Calculated properties

RuO4 (P-43n) / optB88-vdW//rev-vdW-DF2 (remark: not checked against measurements) / enthalpy of formation at 298 K from solid Ru and O2 gas at 1 bar (harmonic approximation) -0.800 eV per atom
NbO (Pm-3m, cubic) / rev-vdW-DF2 (remark: not checked against measurements; has imaginary modes) / enthalpy of formation at 298 K from solid Nb and O2 gas at 1 bar (harmonic approximation) -2.156 eV per atom
NbCl4 (C2/m) / rev-vdW-DF2 (remark: not checked against measurements) / enthalpy of formation at 298 K from solid Nb and Cl2 gas at 1 bar (harmonic approximation) -1.456 eV per atom
cubic Laves phase Zn2Hf / optB88-vdW//rev-vdW-DF2 (remark: not checked against measurements) / formation enthalpy at 298 K including harmonic vibrational contributions -0.199 eV per atom
3C-SiC (F-43m) / rev-vdW-DF2 (remark: not checked against measurements) / formation enthalpy at 298 K including harmonic vibrational contributions -0.268 eV per atom
α-Zr5Si4 / optB88-vdW//rev-vdW-DF2 / formation enthalpy at 298 K including harmonic vibrational contributions -0.853 eV per atom
Hf3P (P42/n, tetragonal) / r2SCAN+rVV10//rev-vdW-DF2 (remark: not checked against measurements) / enthalpy of formation at 298 K from solid Hf and black phosphorus (harmonic approximation) -0.883 eV per atom
IrAl3 (P63/mmc) / RPBE//rev-vdW-DF2 / formation enthalpy at 298 K including harmonic vibrational contributions -0.646 eV per atom
rock salt VN / RPBE//rev-vdW-DF2 (remark: not checked against measurements; has imaginary modes) / enthalpy of formation at 298 K from solid V and N2 gas at 1 bar (harmonic approximation) -0.788 eV per atom
Al2Ti (I41/amd, tetragonal) / r2SCAN+rVV10//rev-vdW-DF2 / formation enthalpy at 298 K including harmonic vibrational contributions -0.478 eV per atom
L12 ZnPt3 (Pm-3m, cubic) / RPBE//rev-vdW-DF2 (remark: not checked against measurements) / formation enthalpy at 298 K including harmonic vibrational contributions -0.318 eV per atom
Ni23B6 (Fm-3m, cubic) / rev-vdW-DF2 (remark: not checked against measurements) / formation enthalpy at 298 K including harmonic vibrational contributions -0.195 eV per atom
B2 AlIr (Pm-3m, cubic) / optB88-vdW//rev-vdW-DF2 / formation enthalpy at 298 K including harmonic vibrational contributions -0.946 eV per atom
Nb2B3 (Cmcm, orthorhombic) / optB88-vdW//rev-vdW-DF2 (remark: not checked against measurements) / formation enthalpy at 298 K including harmonic vibrational contributions -0.740 eV per atom
HgI2-type ZnCl2 / r2SCAN+rVV10//rev-vdW-DF2 (remark: not checked against measurements; has imaginary modes) / enthalpy of formation at 298 K from solid Zn and Cl2 gas at 1 bar (harmonic approximation) -1.412 eV per atom
hexagonal WC / rev-vdW-DF2 (remark: not checked against measurements) / formation enthalpy at 298 K including harmonic vibrational contributions -0.241 eV per atom
HfCl4 (P2/c, monoclinic) / RPBE//rev-vdW-DF2 (remark: not checked against measurements; has imaginary modes) / enthalpy of formation at 298 K from solid Hf and Cl2 gas at 1 bar (harmonic approximation) -1.753 eV per atom
Sc7P3 (P63mc) / RPBE//rev-vdW-DF2 (remark: not checked against measurements) / enthalpy of formation at 298 K from solid Sc and black phosphorus (harmonic approximation) -0.949 eV per atom
C15 Zn2Zr (Fd-3m, cubic) / r2SCAN+rVV10//rev-vdW-DF2 (remark: not checked against measurements) / formation enthalpy at 298 K including harmonic vibrational contributions -0.391 eV per atom
CoP2 (P21/c, monoclinic) / rev-vdW-DF2 (remark: not checked against measurements) / enthalpy of formation at 298 K from solid Co and black phosphorus (harmonic approximation) -0.585 eV per atom
rock-salt ZrC (Fm-3m) / r2SCAN+rVV10//rev-vdW-DF2 (remark: not checked against measurements) / formation enthalpy at 298 K including harmonic vibrational contributions -1.070 eV per atom
TaO2 (I41/a) / optB88-vdW//rev-vdW-DF2 (remark: not checked against measurements) / enthalpy of formation at 298 K from solid Ta and O2 gas at 1 bar (harmonic approximation) -2.850 eV per atom
V4O7 (P-1) / rev-vdW-DF2 (remark: not checked against measurements; open d shells are described poorly without a U) / enthalpy of formation at 298 K from solid V and O2 gas at 1 bar (harmonic approximation) -2.493 eV per atom
Nb2F5 (Im-3m) / rev-vdW-DF2 (remark: not checked against measurements; has imaginary modes; open d shells are described poorly without a U) / enthalpy of formation at 298 K from solid Nb and F2 gas at 1 bar (harmonic approximation) -2.831 eV per atom